Computed values

ZrSnO$_4$ (Pnc2, No. 30), in the unit cell of TiSnO$_4$ by r2SCAN => computed E$_g$^dir 4.431 eV
InGa$_2$AlO$_6$ (R3, No. 146), -2% strain applied along the [0001] axis by HSE06@PBE => computed E$_g$^dir 4.197 eV